At the DFT-r2SCAN level, the point defect Re_{Mg} in β-NaFeO2-type MgSiN₂ (25% Re) shows a net spin magnetization integrated over the cell of 1 Bohr magnetons. At the DFT (LDA) level, the point defect Ni_{Si} (site 2 of 2) in 4H-SiC (1 in 16) (remark: doubtful: the moment doesn't fit the electron count, so bands are partly filled on this k-mesh) shows a net spin magnetization integrated over the cell of 0.812 Bohr magnetons and a max. atomic spin moment m_s of 0.362 Bohr magnetons. At the DFT (LDA) level, the point defect Fe_{Co} (site 1 of 4) in V₂MnCo₉ (P4/mmm) (11.1% Fe) (remark: doubtful: the run may have ended in a false, metastable or unconverged electronic or spin state) shows a net spin magnetization integrated over the cell of 0.003 Bohr magnetons and a max. atomic spin moment m_s of 0.004 Bohr magnetons. At the DFT-HSE06 level, the point defect Inᵢ[0] in InCr₄NiSe₈ (F4̄3m) (28-atom cell) (remark: doubtful) shows a net spin magnetization integrated over the cell of 24.89 Bohr magnetons and a max. atomic spin moment m_s of 3.436 Bohr magnetons. At the DFT-PBEsol level, a neutral Ga vacancy (site 2 of 2) in InGa6P7 (R3) (28-atom cell) (remark: doubtful) shows a net spin magnetization integrated over the cell of 0.351 Bohr magnetons and a max. atomic spin moment m_s of 0.053 Bohr magnetons. At the DFT-r2SCAN level, the point defect v_{Se}[0] (site 1 of 3) in a sheet of HfZrSSe₃ (48-atom cell) (remark: doubtful: the moment doesn't fit the electron count, so bands are partly filled on this k-mesh) shows a net spin magnetization integrated over the cell of 1.016 Bohr magnetons and a max. atomic spin moment m_s of 0.069 Bohr magnetons. At the DFT-PBEsol level, the point defect Nb_{Ga} in Ga₂Te₅ (I4/m) (25% Nb) (remark: doubtful) shows a net spin magnetization integrated over the cell of 0.445 Bohr magnetons and a max. atomic spin moment m_s of 0.314 Bohr magnetons. At the HSEsol level, the point defect Sb_{Fe} in BaLa₂FeS₅ (I4/mcm) (1 in 4) shows a net spin magnetization integrated over the cell of 11 Bohr magnetons and a max. atomic spin moment m_s of 3.388 Bohr magnetons. At the r2SCAN+D3(BJ)-ATM level, the point defect Mo_{Si} in stannite-type Cu₂HgSiTe₄ (1 in 5) shows a net spin magnetization integrated over the cell of 2 Bohr magnetons and a max. atomic spin moment m_s of 1.563 Bohr magnetons. According to DFT-PBEsol, the point defect Cl_{O} in LuAlB₂O₆ (R3̄) (1 in 24) has a net spin magnetization integrated over the cell of 1 Bohr magnetons and a max. atomic spin moment m_s of 0.166 Bohr magnetons. According to DFT-r2SCAN, the point defect Au_{Si} in zinc blende Si₀.₅Ge₀.₅ (F4̄3m) (6.25% Au) (remark: doubtful: the moment doesn't fit the electron count, so bands are partly filled on this k-mesh) has a net spin magnetization integrated over the cell of 1.666 Bohr magnetons and a max. atomic spin moment m_s of 0.205 Bohr magnetons. According to r2SCAN+D3(BJ), the point defect Ge_{Mo} in 2H-MoSe₂ (1 in 8) (remark: doubtful: the moment doesn't fit the electron count, so bands are partly filled on this k-mesh) has a net spin magnetization integrated over the cell of 1.022 Bohr magnetons and a max. atomic spin moment m_s of 0.254 Bohr magnetons.